Simulation summary

- Mg2Rh (C2/m): HSE06 electronic DOS in a window of about ±0.4 eV centered on the Fermi energy 0.257 states/eV per atom
- Pt5Sn (C2/m): r²SCAN-L electronic DOS in a window of about ±0.4 eV centered on the Fermi energy 0.805 states/eV per atom